Relaxed structures from a DFT study of the aqueous cleavage of the Si-O bond of Si(OH)3-OSi(OH)2F (a cluster model of SiO2) by water; 3 further explicit waters

They can include metastable forms and fragments. Learned potentials proposed many of the starting structures.

The reactants' complex (1 F, 13 H, 10 O and 2 Si atoms, singlet), relaxed in B3LYP-D4 in a continuum of water:
26
pbc="F F F"
O 2.086 1.132 -0.545
Si 1.273 1.345 0.839
O 1.171 -0.002 1.74
F 2.106 2.444 1.661
O -0.204 1.96 0.628
Si -1.664 1.975 -0.115
O -1.468 1.625 -1.694
O -2.372 3.44 0.007
O -2.673 0.971 0.674
O 2.257 -2.211 0.817
O 0.458 -0.22 -2.206
O -0.065 -2.386 -0.67
O -1.319 -1.232 1.5
H 1.612 0.622 -1.255
H 1.68 -0.815 1.436
H -0.803 0.937 -1.954
H -2.05 4.159 -0.557
H -2.282 0.129 1.019
H 1.521 -2.409 0.19
H 3.037 -2.068 0.259
H 0.678 -0.441 -3.123
H 0.246 -1.075 -1.748
H -0.472 -0.832 1.8
H -0.464 -3.197 -1.019
H -1.644 -1.764 2.243
H -0.646 -2.086 0.07

The products' complex (1 F, 13 H, 10 O and 2 Si atoms, singlet), relaxed in B3LYP-D4 in a continuum of water:
26
pbc="F F F"
O -1.393 2.17 1.964
Si -0.377 0.995 2.43
O 1.196 1.333 2.248
F -0.631 0.875 4.012
O -0.793 -0.394 1.685
Si -0.882 1.002 -1.696
O -1.601 1.225 -3.142
O 0.705 0.765 -1.948
O -1.607 -0.238 -0.913
O 0.952 -2.216 0.882
O 2.253 0.038 0.142
O -0.529 -2.832 -1.293
O -1.177 2.334 -0.768
H -1.419 2.345 0.994
H 1.679 0.92 1.482
H -1.302 0.712 -3.908
H 1.297 0.501 -1.195
H -1.432 -0.326 0.057
H 0.474 -2.575 0.087
H 1.252 -2.976 1.402
H 3.211 0.005 0
H 1.968 -0.879 0.381
H -0.019 -2.875 -2.117
H -0.971 -1.955 -1.313
H -0.121 -1.117 1.525
H -0.731 3.164 -1

An intermediate (1 F, 13 H, 10 O and 2 Si atoms, singlet), relaxed in B3LYP-D4 in a continuum of water:
26
pbc="F F F"
O -1.752 0.954 1.109
Si -1.734 0.883 -0.513
O -1.405 2.342 -1.138
F -3.209 0.529 -1.05
O -0.741 -0.26 -1.06
Si 0.481 -1.324 -0.735
O 1.474 -0.982 0.562
O 0.989 -2.282 -1.986
O -0.429 -2.497 0.137
O 1.289 2.525 -0.769
O 1.107 1.56 1.745
O 1.635 0.043 -1.708
O -1.61 -1.388 2.348
H -1.76 0.094 1.624
H -0.454 2.607 -1.093
H 1.327 -1.569 1.32
H 0.746 -3.214 -1.891
H -1.159 -2.908 -0.35
H 1.908 3.243 -0.975
H 1.346 2.357 0.209
H 0.133 1.534 1.8
H 1.336 0.663 1.415
H 2.578 -0.183 -1.751
H 1.584 0.987 -1.382
H -1.212 -1.911 1.606
H -2.468 -1.803 2.525

An intermediate (1 F, 13 H, 10 O and 2 Si atoms, singlet), relaxed in B3LYP-D4 in a continuum of water:
26
pbc="F F F"
O 0.341 -2.5 1.161
Si -0.534 -2.13 -0.175
O 0.286 -2.438 -1.548
F -1.739 -3.205 -0.241
O -1.113 -0.648 -0.085
Si -1.311 0.69 1.043
O -1.48 2.113 2.04
O 0.028 0.114 1.938
O -2.868 0.192 1.445
O 0.069 1.224 -2.439
O 2.007 -0.334 -1.861
O 2.503 0.257 0.681
O -0.966 1.728 -0.283
H 0.398 -1.721 1.757
H 0.989 -1.782 -1.769
H -2.093 2.003 2.779
H 0.179 0.625 2.747
H -3.135 -0.631 1.013
H 0.873 0.603 -2.265
H -0.56 0.737 -3.001
H 2.807 -0.302 -2.408
H 2.277 -0.091 -0.926
H 2.832 1.16 0.812
H 1.629 0.233 1.139
H -0.414 1.43 -1.479
H -1.005 2.673 -0.074
